Calculated properties

Calculations on a Zn atom (bonded to 4 O; 2.31 Å from the defect) at an O vacancy holding two H (charge +2; as one H on metal and a hydroxyl; the missing O was bonded to 3 In and 1 Zn; nearest metals In at 2.1 Å, In at 2.3 Å, Zn at 2.3 Å, In at 2.6 Å and Ga at 3.3 Å) in amorphous In-Ga-Zn oxide (In:Ga:Zn = 4:1:1) with LAK on r²SCAN geometries (remark: such values missed their lab check; a learned potential made the glass) yield a C_Q(⁶⁷Zn) of 47.6 MHz.

With rev-vdW-DF2, we obtain for the reaction MoH2(EtCp)2* → MoH(EtCp)2* + H* on Mo(110) precovered with 9.1 CO per nm² (1.75 nm² of surface per periodic cell) (remark: this method missed its lab check on clean surfaces' barriers; an adsorbate's ring lies on the surface, and has nearly left its metal; an adsorbed state may be short-lived) an energy barrier for the surface reaction from the adsorbed initial state of 0.34 eV.

Calculations on a tungsten–hydrogen defect pair (W<sub>Hf</sub>–H<sub>i</sub>) in monoclinic HfO<sub>2</sub> (#14) (spin magnetic moments of 2 and 1 μB in charge states +1 and 0, respectively, metastable in charge state +1) with HISS (remark: this method missed its lab check) yield an ε(+1/0) − E<sub>v</sub> of 4.20 eV and an E<sub>c</sub> − ε(+1/0) of 2.38 eV.

With rev-vdW-DF2, we obtain for the reaction SiF2N(CH3)2* → SiFN(CH3)2* + F* on Si/Ti-terminated Ti5Si3(0001) (remark: this method missed its lab check; the program warned about an electronic state; the barrier may be too low, as DFT didn't follow the whole path) an energy barrier for the surface reaction from the adsorbed initial state of 0.55 eV.

With HSE06 on r²SCAN geometries, we obtain for an O atom (bonded to 1 Ga and 3 Zn; 2.93 Å from the defect) at an O vacancy holding one H (charge +1; as H on metal; the missing O was bonded to 1 Ga and 3 Zn; nearest metals Zn at 1.8 Å, Zn at 1.9 Å, Zn at 2.8 Å, Ga at 3.0 Å and Zn at 3.2 Å) in amorphous ternary oxide containing gallium and zinc in a mole ratio of 1 to 2 (remark: such values missed their lab check; a learned potential made the glass; includes a lasting rearrangement of the glass) a NQCC C_Q for ¹⁷O of 4.64 MHz.

Calculations on N<sub>2</sub>/Ta(110), clean surface (adsorbed without dissociation, 0.81/nm²) with RPBE yield a length of the shortest adsorbate-to-surface N-Ta bond of 2.08 angstrom.

With r²SCAN+rVV10, we obtain for the etch step (*N)2(*NH)Si(NH2) + HF(g) + H2O(g) → (*N)2(*NH)SiF + H2O(g) + NH3(g) (HF replacing NH2, with H2O as the proton's relay) on a-Si<sub>3</sub>N<sub>4</sub> surface at coverages of 4.3 nm⁻² for NH<sub>2</sub> and 4.3 nm⁻² for NH (Si center with Si-N distances of 1.71, 1.71, 1.81 and 1.85 Å before reaction, 1.71 Å bond cleaved, 1.16 nm² simulation cell) (remark: its edge-sharing tetrahedra may be unusually reactive; one patch of a glass that a learned potential made; one site of one small amorphous model; the surface is metastable, as it has a lower form) a zero-point correction ΔE<sub>ZPE</sub> to the energy of reaction from isolated reactants to isolated products of 0.03 eV.

Calculations on the prereactive complex in the gas-phase abstraction reaction of Cl atoms with RuH<sub>2</sub>(PF<sub>3</sub>)<sub>4</sub> forming RuH(PF<sub>3</sub>)<sub>4</sub> and HCl (S = 1/2) with ωB97M-V//ωB97X-D3(BJ) (remark: not checked against measurements) yield a H − H(separated reactants) at 298 K of -47.7 kJ/mol.